Computed values

* aqueous Ti-O scission with HF as the etching species (Ti(OH)F2-OTi(OH)3 cluster for TiO2), alternative path (not the lowest found) with the incoming ligand adding to the metal first, 3 extra explicit waters, 1 M etchant: ωB97M-V/C-PCM//B3LYP-D4 (remark: this method missed its lab check; the metal has fewer neighbors than in many solids, so may react far more easily than its film; the metal may hold too few waters; ωB97M-V's barriers on metals are below measured ones; forms with a further bridge, which can be much lower, were left out) maximum Gibbs energy rise from the reactants or any minimum to a later transition state at 25 °C 83.2 kJ/mol
* the aqueous cleavage of the Si-N bond of Si(NHSiH3)2(NH2)-NH2 (a cluster model of silicon nitride) by HF with HCl, 3 further explicit waters, etchant at 1 mol/L, its parts already together, an alternative to the lowest path found, associative path: ωB97M-V/C-PCM//B3LYP-D4 (remark: this method missed its lab check; ωB97M-V's Si-N barriers are far below those from measured etch rates) maximum Gibbs energy rise from the reactants or any minimum to a later transition state at 25 °C 48.0 kJ/mol